First-principles data

monoclinic Ga$_{2}$O$_{3}$, Se$_{O}$ center, charge +1, spin 1/2, on the O site with 3 Ga at a mean 1.91 Å, about C1 symmetry, nucleus: Ga with 5 O at 1.92 to 2.14 Å and 1 Se at 2.40 Å, 2.4 Å from the atom with the most spin | DFT-HSE06 (remark: this charge is never the stable one; the isotropic part lacks core polarization) | smallest-magnitude principal value of the ⁶⁹Ga hyperfine tensor -39.0 MHz | intermediate-magnitude principal value of the ⁶⁹Ga hyperfine tensor -40.2 MHz | principal value of A(⁶⁹Ga) with the greatest magnitude -41.1 MHz
hexagonal GaN, (N$_{i}$ + P$_{N}$) complex, charge 0, spin 1/2, about Cs symmetry, nucleus: Ga with 4 N at 1.93 to 1.96 Å, 5.07 Å from the atom with the most spin, mean of 2 alike | DFT-HSE06 (remark: the isotropic part lacks core polarization) | smallest-magnitude principal value of the ⁶⁹Ga hyperfine tensor 21.8 MHz | intermediate-magnitude principal value of the ⁶⁹Ga hyperfine tensor 21.9 MHz | principal value of A(⁶⁹Ga) with the greatest magnitude 27.6 MHz